Sr2RuIO6 [R-3] by r²SCAN → magnetization M 0.00 μB per atom
CuFeRh2O5 [R3m] by r2SCAN+U → magnetization M 0.00 μB per atom
Sr3VO5 [I4/mcm] by HSE06 (remark: the magnetic order is undecided) → magnetization M 0.11 μB per atom
CaMgTe2 [P3m1] by r2SCAN+rVV10 → magnetization M 0.00 μB per atom
Cr2SnSe5 [Cmc21] by r2SCAN+U+rVV10 → magnetization M 0.00 μB per atom
ordered Sr0.5Ca1.5MgIrO6 [Pn-3] by r²SCAN (remark: the magnetic order is undecided) → magnetization M 0.00 μB per atom
WBe2 [P6/mmm] by r²SCAN → magnetization M 0.00 μB per atom
WMo2O7 [P-1] by r2SCAN+rVV10 (remark: the magnetic order is undecided) → magnetization M 0.00 μB per atom
Zr2FePd [Fm-3m] by r²SCAN (remark: the magnetic order is undecided) → magnetization M 0.16 μB per atom
Ti9PbSi2C6 [P63/mmc] by r²SCAN → magnetization M 0.00 μB per atom
rutile-type ruthenia by PBEsol → magnetization M 0.00 μB per atom
InAlSe2 [C2/c] by r2SCAN+rVV10 → magnetization M 0.00 μB per atom
BaSm2Mn2Sb4 [I-42d] by r²SCAN (remark: 4f moments left out) → magnetization M 0.00 μB per atom
barium titanium borate [P63/m] by r2SCAN+rVV10 → magnetization M 0.00 μB per atom
LiVTe2 [C2/m] by r²SCAN → magnetization M 0.51 μB per atom
MoMn4Fe3 [Fmmm] by r²SCAN → magnetization M 0.83 μB per atom